DFT results

Q: What does PW91 give for V(Zn)^0 in Mg2ZnO3 (Immm) (30-atom cell)?
A: The total spin moment ms of the cell is 1.999 Bohr magnetons and the maximum local spin moment is 0.205 Bohr magnetons.

Q: What does DFT-PBE give for N(S) (site 3 of 3) in Al2S3 (Cc) (1 in 18)?
A: The total spin moment ms of the cell is 1 Bohr magnetons and the maximum local spin moment is 0.515 Bohr magnetons.

Q: What does DFT-PBEsol give for V(Al)^0 in wurtzite AlAs (P63mc) (36-atom cell) (remark: doubtful)?
A: The total spin moment ms of the cell is 0.246 Bohr magnetons and the maximum local spin moment is 0.031 Bohr magnetons.

Task: estimate the r2SCAN+D3(BJ) result for V(Na)^0 in NaLi3H4 (Pm-3m) (32-atom cell).
Answer: total spin moment ms of the cell 0.942 Bohr magnetons and maximum local spin moment 0.058 Bohr magnetons